Computed values

crystal, system, functional, remark, mean bond length ⟨r⟩ of the stretching bonds [angstrom], axial component of the bond's Cartesian interatomic force constant [eV/Å²]
α-cristobalite SiO2(101) with a single-silanol density of 4.9 nm⁻², "band of the Hf-O stretch of O bonded to Hf and Zn (mixed with the motion of the slab's own bonds; one mode per cell) at the reacting site after the step Hf-O-H* + ZnEt2 → Hf-O-ZnEt* + C2H6 (earlier: HfCl4 binds at O-H and loses Cl as HCl, then H2O replaces the grafted group's Cl with OH, releasing HCl (three times)), 1.6 nm² cell", r²SCAN+rVV10, the product may have lower forms, 1.962, 17.5